Computed values

When Ba8 In2 Sn1 (space group Immm) is calculated with r2SCAN, the ΔHf is -0.39 eV atom⁻¹. We ran r2SCAN on In1 Na3 Sc2 Se6 (space group C2/m) and found that its electron DOS effective mass is 1.6 mₑ, its electron effective density of states (Nc) at 300 K is 5.1e+19 cm⁻³, its energy separation between the two lowest conduction bands is 0.76 eV, its hole effective mass mp* is 0.90 mₑ, its hole DOS effective mass is 1.9 mₑ and its valence-band effective DOS at 300 K is 6.5e+19 cm⁻³. When K1 S6 Ta1 U1 (space group P312) is calculated with r²SCAN+rVV10, the Vzz(K) is -0.65 ×10²¹ V/m², the asymmetry parameter η of the K EFG tensor is 0.00, the K NQCC (absolute value) is 0.947 MHz, the highest pure quadrupole resonance frequency of potassium is 0.473 MHz, the Vzz(U) is -5.74 ×10²¹ V/m² and the asymmetry parameter η of the U EFG tensor is 0.00. When Cu1 Pd6 Sc1 (space group P4/mmm) is calculated with r2SCAN, the plasma energy is 4.50 eV, the root-mean-square Fermi velocity is 3.69 ×10⁵ m/s, the interconnect figure of merit ρλ is 10.9 ×10⁻¹⁶ Ω m², the lowest plasma frequency ωp is 4.10 eV, the maximum plasma frequency is 4.69 eV and the product of resistivity and electron mean free path along the most favourable axis is 10.4 ×10⁻¹⁶ Ω m². We ran r²SCAN+U shifted to the HSE06 gap on spinel CdFe2O4 and found that its direct-transition absorption onset at α = 10 × 10⁴ cm⁻¹ is 3.58 eV, its direct optical absorption coefficient α at λ = 589 nm is 0.00 per μm and its theoretical maximum power conversion efficiency of a 0.5 μm thick solar cell from direct absorption is 1.4 %. We ran r²SCAN+rVV10 on As2 O7 Si2 (space group P-1) and found that its mean atomic volume is 14.3 Å3/atom. We ran r2SCAN on GdNiZn (space group P-62m) and found that its largest local spin moment inside an integration sphere is 7.09 μ_B. We ran r²SCAN+rVV10 on Ag2 Br4 Pd1 (space group Cmce) and found that its a-axis hole effective mass is 0.52 mₑ, its effective mass of holes in the c direction is 0.98 mₑ and its hole effective mass along b is 1.1 mₑ. When Ca3ScAl8 (space group R3m) is calculated with r2SCAN, the modulus of rigidity is 51.2 GPa, the E-modulus is 123 GPa, the Poisson's coefficient ν is 0.20, the calculated density is 2.60 g/cm^3, the modulus of hydrostatic compression is 68.0 GPa and the elastic anisotropy index Aᵁ is 0.00. We ran r2SCAN on C4 Ta1 Zr3 (space group Pm-3m) and found that its electronic DOS at the Fermi energy is 0.20 per eV per atom. When Ca3 Cl8 Cs2 (space group C2/m) is calculated with r²SCAN+rVV10, the hole effective mass along b is 3.7 mₑ, the hole effective mass mh* at 6° from [001] is 15 mₑ and the hole effective mass at 6° from the normal to the bc plane is 38 mₑ. We ran r2SCAN on Mn1 Pd12 Pt3 (space group P4/mmm) and found that its mean atomic volume is 15.0 Å3/atom. We ran r2SCAN on La2Ni3RuAs4 (space group P-4m2) and found that its magnetic moment is 0.07 μ_B/atom. When Fe1 Na4 O6 Zn1 (space group C2) is calculated with HSE06, the calculated minimum direct band gap is 1.13 eV. When C9H12O5 (space group P21) is calculated with r²SCAN+rVV10 shifted to the HSE06 gap, the long-wavelength limit of the optical refractive index n∞ is 1.58, the high-frequency relative permittivity is 2.50, the refractive index n (λ = 589 nm) is 1.59, the long-wavelength birefringence is 0.050, the optical anisotropy Δn (589 nm) is 0.052 and the Abbe number is 69. We ran r2SCAN on Ba2CdF6 (space group Immm) and found that its minimum cadmium–fluorine bond distance d_min is 2.34 Å and its minimum barium–fluorine bond distance d_min is 2.62 Å.